Simulation summary

With rev-vdW-DF2, we obtain for Mo(NMe2)4 adsorbed on bare β-Mo2N(001) (not dissociated, surface concentration 0.69E14 cm-2) (remark: the surface is metastable, as it has a lower form) a shortest bond from adsorbed Mo to substrate Mo of 2.58 Å.
Calculations on Mo(cyclo[CCHCHCHCHCH]) adsorbed on Mo(321) precovered with 7.2 C per nm² (surface cell area 1.11 nm²) with rev-vdW-DF2 (remark: the surface itself rearranges; the layer rearranges into a higher form than its reference, and a lower one may exist) yield a d$_{min}$(Mo_ads-Mo_surf) of 2.57 Å, a smallest bond length between C of the adsorbate and Mo of the surface of 2.19 Å, a longest C–C bond in the adsorbed species of 1.51 Å and a largest Mo-C bond length inside the adsorbate of 2.33 Å.